DFT results

| compound | symmetry | functional | remark | formation energy referenced to the I-4m2 phases of In2Al3As4Bi and In2Ga3As4Bi [meV/atom] |
|---|---|---|---|---|
| In2AlGa2As4Bi | C222_1 | HSE06 | doubtful: it includes the strain energy of another functional's geometry | 7.793 |